Computed values

Formula & Space group & Functional & max. long-lived d moment (PM state) [μ_B] & Largest instantaneous d-shell moment m$_{inst}$ [μ_B] \\
\hline
CoPd5 & Cmmm & PBEsol+DMFT & 1.916 & 2.011 \\